Simulation summary

AgIn5 [Cmmm], (010) surface, 13.1 Å film
functional: LDA
remark: doubtful: it includes the strain energy of another functional's geometry
surface energy σ: 0.48 J m-2

orthorhombic MnCo₂ (001) surface [Cmcm], t_film = 3.9 Å
functional: PET-OMat-S (machine-learned potential)
surface energy σ: 2.43 J m-2

Fe₃Pt₂Pd, thin (101)-oriented layer, thickness ≈ 10 Å, indexed as {301} in the underlying tetragonal cell, Ag substituted for the outermost Pt
functional: LDA
E_vac − E_F: 4.53 eV

Mg3SSe2 [Immm], (100) surface, 9.5 Å film
functional: r²SCAN
surface energy σ: 0.91 J m-2

Cd2SnGeP4 [I-4], (100) surface, 8.7 Å film
functional: PBEsol
E_vac − E_VBM: 5.03 eV

tetragonal Ta₅VPt₂ [P-4m2], Ni_Pt center, 1/8 substitution
functional: PBEsol+DMFT
largest screened d-shell local moment in the paramagnetic phase: 0.649 μB
largest instantaneous d-shell magnetic moment: 1.968 μB

monoclinic Sr₃LiIn₂ [P2/m]
functional: PBEsol
electronic density of states near the Fermi level (within about 0.4 eV): 0.726 states/eV per atom
VRH shear modulus G: 16.03 GPa
E_VRH: 39.51 GPa
Poisson's ratio from the Hill-averaged bulk and shear moduli: 0.232
longitudinal sound speed in the polycrystalline material: 3.303 km/s
transverse sound velocity v_t of the polycrystalline aggregate: 1.951 km/s

tetragonal YNi₄Sn₆ [I-42m]
functional: PET-OMat-S (machine-learned potential)
remark: without LO-TO splitting
highest Γ-point phonon frequency: 230 1/cm

KTaO3 [R-3], neutral K vacancy, 40-atom cell
functional: r²SCAN
net spin magnetic moment per cell: 0.998 μB
highest spin moment of any atom: 0.143 μB

rhombohedral HfSeH₂ [R3m], neutral V_H center (site 2 of 2), cell size N_atoms = 32
functional: HSE06
remark: doubtful
net spin magnetic moment per cell: 0.500 μB
highest spin moment of any atom: 0.084 μB

orthorhombic TaMoW₂B₂ [Cmmm]
functional: HSE06
remark: doubtful: it includes the strain energy of another functional's geometry
energy of mixing ΔE_mix (reference states: TaWB and MoWB, both in space group P4/mbm): -10.90 meV/atom

rhombohedral CdZn₂S₂Se (11-20) surface [R3m], t_film = 3.9 Å
functional: r2SCAN+D4
conduction band minimum below the vacuum level: 3.33 eV